DFT results

PBE run on NbScBa2S6 [Fm-3m] (remark: doubtful: the gap is so narrow that the bands may be crossed or inverted) finished: theoretical E_gap = 0.0 eV
r2SCAN run on Pb2SbNbO6 [Amm2], -1.2% biaxial strain in the (001) plane finished: theoretical E_gap = 0.2 eV